{"formula": "Pd3Ta", "sg": "Pmmn, no. 59", "xc": "HSE06", "wavenumber of the lowest-lying optical phonon at the Brillouin zone centre (negative if imaginary) [cm-1]": 92.35}
{"formula": "HfNi4S4", "sg": "I-42m", "xc": "SevenNet-l3i5 (machine-learned potential)", "wavenumber of the lowest-lying optical phonon at the Brillouin zone centre (negative if imaginary) [cm-1]": 36.49}